First-principles data

CdBON (R-3c) was studied in r2SCAN, where its elastic shear modulus equals 31 GPa and its Young's modulus E equals 85 GPa.